First-principles data

diamond cubic Si [Fd-3m], Nb on Si's site, charge 0, spin 1/2, about D2d symmetry, nucleus: Si with 3 Si at 2.34 to 2.35 Å and 1 Nb at 2.51 Å, 2.51 Å from the atom with the most spin, mean of 4 alike; r2SCAN on HSE06 geometries (remark: the isotropic part lacks core polarization); ²⁹Si a_iso: 27.5 MHz; A_dip(²⁹Si) (A∥ = A_iso + 2A_dip): 0.98 MHz
4H-SiC [P63mc], Mg on Si's site, 4H polytype, charge -1, spin 1/2, on the quasi-cubic site of Si, about Cs symmetry, nucleus: Si with 4 C at 1.86 to 1.89 Å, 1.86 Å from the atom with the most spin; PBEsol on HSE06 geometries (remark: a mean over unlike nuclei or directions; the isotropic part lacks core polarization); ²⁹Si a_iso: 15.7 MHz; A_dip(²⁹Si) (A∥ = A_iso + 2A_dip): 0.10 MHz